Computed values

We ran rev-vdW-DF2 on the band of the free O-H stretch of hydrogen-bonded OH2 bonded to Y (one mode per cell) at the reacting site before the step Y-O-H* + HfCl4 → Y-O-HfCl3* + HCl (earlier: YCp3 binds at O-H and loses Cp as CpH, then H2O replaces the grafted group's Cp with OH, releasing CpH (twice)) on hydroxylated (101) face of α-cristobalite SiO₂ with 4.9 OH nm⁻² present as single silanols (supercell cross-section 1.6 nm²) (remark: not checked against measurements; one OH had gained or lost an atom beforehand, which the equation doesn't show) and found that its IR intensity per cell with the field normal to the surface is 45 km/mol.
We ran LAK on r2SCAN geometries on an O atom (bonded to 4 In at 2.13 to 2.32 Å) in amorphous phase of In-Ga-Zn-O with 4:1:1 cation stoichiometry (undefected host, quenched structure no. 7) (remark: such values missed their lab check; a learned potential made the glass) and found that its ¹⁷O quadrupolar coupling constant C_Q is 2.18 MHz.
When NH₃-mediated Si–N bond cleavage in the Si(OH)₃-NH₂ cluster model of SiN_x in water (3 additional explicit H₂O, etchant at 1 mol L⁻¹, associative reaction path) is calculated with LC-ωPBE-D3(BJ)/SMD//B3LYP-D4 (remark: this method missed its lab check; ωB97M-V's Si-N barriers are far below those from measured etch rates), the overall free-energy barrier ΔG‡ (25 °C, largest climb from the reactants or any earlier minimum) is 53.6 kJ mol⁻¹ and the per-bond log10 TST rate (rate in s⁻¹) for 1 M etchant at T = 25 °C is 3.4.
We ran HSE06 on r2SCAN geometries on an O atom (bonded to 2 In and 1 Ga; 3.09 Å from the defect) at an O vacancy holding one H (charge -1; as H on metal; the missing O was bonded to 3 In and 1 Ga; nearest metals In at 1.8 Å, Ga at 1.9 Å, In at 2.4 Å, In at 2.8 Å and In at 3.4 Å) in amorphous phase of In-Ga-Zn-O with 10:1:1 cation stoichiometry (remark: such values missed their lab check; a learned potential made the glass; it may ionize in a larger cell; metals trap two of the electrons, and in HSE06 such forms are almost never as stable as charge +1) and found that its ¹⁷O quadrupolar coupling constant C_Q is 3.79 MHz.
We ran r2SCAN with semicore states on an O atom (bonded to 3 In and 1 Zn at 1.95 to 2.22 Å) in amorphous oxide of In and Zn in the atomic ratio 1:1 (undefected host, quenched structure no. 7) (remark: such values missed their lab check; a learned potential made the glass) and found that its ¹⁷O quadrupolar coupling constant C_Q is 3.12 MHz.
When the recoil ejection of Si from the surface of NH₂/H co-terminated Si(100)-(2×1), one of each per dimer, NH₂ aligned on one side of the row (Si launched straight out along the surface normal, 4×Si-Si bonds, 3.49 Å under the highest atom, A = 1.18 nm², T = 0 K) is calculated with r2SCAN+rVV10 on r2SCAN geometries (remark: the same calculation in r2SCAN missed its lab check on differences between elements' cohesive energies), the neutral Si removal energy at frozen geometry is 9.07 eV.
We ran r2SCAN+rVV10 on the ligand transfer F* + HBr → Br* + HF, which hands Br to a top Ga atom (originally bonded to 5 F) on GaF₃(011̄2) at its fivefold site (2.01 nm^2 surface supercell) (remark: not checked against measurements) and found that its ΔE_r from isolated reactants to desorbed products is -0.24 eV, its reaction energy before product desorption, relative to the separated reactants is -1.69 eV and its E_des(product) is 1.44 eV.
When one impact of a neutral 5 eV H atom on single free-standing layer of hexagonal BN (incident along the normal, aimed at a point 0.1 Å from the highest B atom, on a line that passes 0.10 Å from B at the top and 1.38 Å from N at the top, slab at 0 K, at the moment of the greatest force on the projectile) is calculated with DFT-r2SCAN (remark: not checked against measurements; one trajectory, not a mean), the E_pot relative to the resting slab plus the isolated projectile is 4.79 eV.
We ran r2SCAN+rVV10 on MeOH adsorbed on GaN(0001), with three Cl for every four top Ga atoms (coverage 0.95 × 10¹⁴ cm⁻², molecular state) (remark: the slab has an unscreened polarization field; at best metastable, as a reacted form is lower in r2SCAN+rVV10) and found that its deformation energy of the substrate is 1.00 eV, its E_def(adsorbate) is 0.12 eV, its adsorbate-surface interaction energy relative to the deformed fragments is -1.76 eV, its E_c^nl contribution to E_ads is -0.24 eV, its ΔZPE of adsorption is 0.09 eV and its highest harmonic wavenumber of the adsorbate is 3222 cm^-1.
We ran DFT-HSE06 on Cd_{Hf} in HZO (HfZrO₄) in P2₁, monoclinic (atomically ordered alloy) (remark: a further charge may be stable) and found that its highest stable defect charge state is 0.00 e and its lowest stable charge state is -2 e.
We ran DFT-r2SCAN on one impact of a neutral 25 eV He atom on clean W(100) (normal incidence, impact line 1.81 Å from one top W atom and 1.89 Å from another top W atom, slab at 0 K, at peak force on the projectile) (remark: not checked against measurements; one trajectory, not a mean) and found that its E_pot relative to the resting slab plus the isolated projectile is 23.57 eV.
When a Ga atom (bonded to 4 O; 3.47 Å from the defect) at an O vacancy with one H 2.2 Å away (charge -1; as H on metal; the missing O was bonded to 4 In; the metals nearest to the vacant site are In at 1.8 Å, In at 2.0 Å, In at 2.4 Å, In at 2.6 Å and In at 3.7 Å) in amorphous phase of In-Ga-Zn-O with 3:1:1 cation stoichiometry is calculated with LAK on r2SCAN geometries (remark: such values missed their lab check; a learned potential made the glass; it may ionize in a larger cell; metals trap two of the electrons, and in HSE06 such forms are almost never as stable as charge +1), the ⁷¹Ga quadrupolar coupling constant C_Q is 12.3 MHz.
When interstitial B near the interface of HfO2/SiO2 on Si(001) (model 2) (0.0 Å into the amorphous SiO2 from interface 3, the second interface of SiO2 with HfO2, bonded to 2 O at charge +3, bonded to 2 Hf + 1 O at charge -1) is calculated with DFT-HSE06 (remark: one site in one model; includes a wider rearrangement of the stack; the defect moves or rebonds away from this site; not converged with the cell's size; its depth differs with its charge; this method missed its lab check), the effective correlation energy U_eff at charge state +2 is -1.80 eV and the effective correlation energy U_eff at charge state +1 is 5.10 eV.
We ran r2SCAN+rVV10 on the band of the Si-N stretch of NH2 bonded to Si (3 modes per cell) at the reacting site after the step N-H* + HfBr4 → N-HfBr3* + HBr on β-Si3N4(0001) with 6.0 NH2 and 6.0 NH per nm² (1.5 nm² cell) (remark: such values missed their lab check in r2SCAN+rVV10; the product may have lower forms; less sure, as it couples to atoms that were held) and found that its position of the band's lowest-lying mode in the harmonic approximation is 836 cm^-1 and its maximum harmonic wavenumber among the band's modes is 862 cm^-1.
We ran rev-vdW-DF2 on the band of the Hf-O stretch of OH bonded to Al and Hf (one mode per cell) at the reacting site after the step O-H* + AlMe3 → O-AlMe2* + CH4 on hydroxylated m-HfO₂(1̄11) with 2.3 terminal and 2.3 bridging OH groups per nm² (supercell cross-section 1.3 nm²) (remark: the product may have lower forms) and found that its mean bond distance of the stretching bonds is 2.181 Å.
We ran detailed balance with unit sticking on r2SCAN+rVV10//rev-vdW-DF2 on adsorbed Al(CH₃CH(CH₂)CH₃)2[MeC(NMe)2] on the aluminum/cobalt-terminated (110) surface of CoAl (Me-amd: N,N'-dimethylacetamidinate) (remark: the same calculation in rev-vdW-DF2 missed its lab check on binding energies; the program warned about an electronic state; the slab's lower magnetic state isn't used) and found that its desorption rate constant at 300 °C, log10(k/s⁻¹) is 0.2.
When a silicon vacancy (V_Si) in the vicinity of the Si(111)-SiO₂ interface (in Si, 4.9 Å from interface 1, site coordinated by 4 Si, E_F at the Si VBM, chemical potential referenced to Si) is calculated with HISS (remark: one site in one model; a nearby site is lower; a lower state of another sort isn't counted; not checked against measurements), the E^f (q = +1) is 4.10 eV, the E^f (q = 0) is 4.36 eV and the E^f (q = -1) is 5.33 eV.
We ran r2SCAN molecular dynamics on the recoil ejection of CuH from the surface of H/Cu(110) at a coverage of 1.4 atoms/nm² (outward-normal kick to the whole CuH group incl. shared ligands, 7 Cu-Cu and 2 H-Cu bonds to the surface, Cu 0.51 Å below the highest atom, 0.72 nm² cell, 0 K, single trajectory at 4.787 eV recoil) and found that its PE gain (t = 151.06 fs) is 3.99 eV and its PE gain (t = 195.06 fs) is 4.12 eV.
We ran DFT-r2SCAN on an O atom (bonded to 4 In; to 5 In without the defect; 3.66 Å from the defect) at an O vacancy holding one H (charge +1; as H on metal; the missing O was bonded to 3 In and 1 Ga; nearest metals In at 2.5 Å, In at 2.5 Å, In at 2.7 Å, Ga at 2.7 Å and In at 3.0 Å) in amorphous oxide of In and Ga in the atomic ratio 1:1 (remark: not checked against measurements; a learned potential made the glass; includes a lasting rearrangement of the glass; without the cell's charged background, about 0.2 eV higher per unit of positive charge; with the core hole its sign may differ) and found that its initial-state chemical shift of the O 1s binding energy from its mean in the defect-free film is -0.14 eV and its O 1s BE shift (initial state only, same atom, defective minus pristine) is -0.34 eV.
When a C atom (in CH3; bonded to 3 H, and to Rh of the surface) of the adsorbed product of the step SiMe3* → SiMe2* + Me* (earlier: SiMe3(NMe2) dissociates at its bond to NMe2) on bare Rh(111) (coverage 1.01 per nm²) is calculated with RPBE ΔSCF on r2SCAN+rVV10 geometries (remark: not checked against measurements; the product may have lower forms), the core-level C 1s binding-energy shift (relative to C bonded to 3 H and Si in gaseous SiMe3(NMe2), after adding the adsorbate-free surface's work function) is -1.77 eV.
We ran r2SCAN on HSE06 geometries on the Fᵢ-W_{In} complex in IGZO (InGaZnO₄) in P2/m, monoclinic (Ga and Zn ordered in rows, charge +1, spin 1/2, on the In site with 6 O at a mean 2.19 Å, about Cs symmetry, nucleus: In with 6 O at 2.12 to 2.32 Å, 3.32 Å from the atom with the most spin, mean of 2 alike) (remark: sensitive to the k-mesh) and found that its site spin magnetisation (Voronoi-cell integration) is 0.001 electrons.
When tetragonal (P42/nmc) HfO2 with Gd on 6.25% of the cation sites and compensating vacancies on 1.56% of the O sites (clamped to the polar phase's (001) plane at -2% biaxial strain, in its own lowest orientation, one quasi-random Hf30Gd2O63 cell) is calculated with r2SCAN+rVV10, the effective coordination number of gadolinium is 7.9.
We ran LC-ωPBE-D3(BJ)/SMD//B3LYP-D4 with no outer waters on the aqueous conversion of [Pb(C2H7O7P2)(H2O)4]⁺ (distorted pentagonal pyramidal, singlet, ligand bound by 2 phosphoryl O, protonated at alcohol O and phosphoryl O ×3) to [Pb(C2H7O7P2)(H2O)2]⁺ (seesaw, singlet, ligand bound by 2 phosphoryl O, protonated at alcohol O and phosphoryl O ×3) (balanced by liquid water; ligand, in any protonation state: 1-hydroxyethane-1,1-diphosphonate) (remark: not checked against measurements) and found that its standard Gibbs free energy change at 25 °C is -16.8 kJ mol⁻¹.
We ran DFT-r2SCAN on As_{O} in m-zirconium dioxide (3-fold Zr-coordinated O site, mean distance 2.09 Å, total magnetic moment 1 μB for q = +2 and 0 μB for q = +1) (remark: it has rearranged away from the named sites; one charge is never the lowest (negative U); such values missed their lab check) and found that its Franck–Condon shift d_FC in charge state +2, from the geometry of charge state +1 is 0.97 eV, its Huang–Rhys factor in charge state +2, starting from the geometry of charge state +1 is 25, its effective phonon energy at charge +2, +2/+1 configuration coordinate is 32 meV, its Franck–Condon shift d_FC in charge state +1, from the geometry of charge state +2 is 0.82 eV, its Huang–Rhys factor in charge state +1, starting from the geometry of charge state +2 is 28 and its effective phonon energy at charge +1, +2/+1 configuration coordinate is 23 meV.